A-type yttrium(III) oxide by DFT-PBE (remark: doubtful: it includes the strain energy of another functional's geometry) -> ΔE (vs. Ia-3 phase) 73.10 meV atom⁻¹
Gd2O3 [P-4m2] by rigid-ion Morse (force field) -> ΔE (vs. Ia-3 phase) 363.1 meV atom⁻¹
corundum-type dimanganese trioxide by PET-OMat-S (machine-learned potential) (remark: not the ground state) -> ΔE (vs. Ia-3 phase) 62.46 meV atom⁻¹
In2O3 (indium sesquioxide) [P-3m1] by DFT (LDA) (remark: doubtful: it includes the strain energy of another functional's geometry) -> ΔE (vs. Ia-3 phase) 145.2 meV atom⁻¹